Computed values

r²SCAN gives Ti-for-Si substitution at the CSL interface of tetragonal WSi₂(110) and TiN(111) (N-terminated) (interfacial solute density of one atom per 0.71 nm², 4:9 surface cells in coincidence at 0.2°, TiN side strained by 1.2% and 0.4%) (remark: not checked against measurements; an idealized interface, with no sites tried inside the TiN; the fracture surfaces are metastable) a fracture-surface segregation energy of a substitutional solute relative to bulk WSi₂, solute on the WSi₂ side (negative if bound) of -2.46 eV.